DFT results

According to PBEsol+U, LaVO3 in Pm-3m (remark: doubtful) has a near-E_F spin polarization of 22.86 % and a largest local magnetic moment (spin contribution) of 0.483 μ_B. In the lab, LaVO3 (distorted perovskite) shows an ordered moment of 1.3 μB (for V, 4.2 K, neutron diffraction). According to WC, Ti2Co12P7 in P-6 (remark: doubtful: the average over energy may be far from the value at the Fermi level itself, and can even change the other way) has a near-E_F spin polarization of -8.71 %. At the DFT-PBEsol level, MnCoNi6 in P4/mmm shows a near-E_F spin polarization of -64.74 % and a largest local magnetic moment (spin contribution) of 3.163 μ_B. According to SCAN, Heusler ZnCo2Ge (on the lattice of FeCo2Ge) (remark: doubtful) has a near-E_F spin polarization of 20.69 %.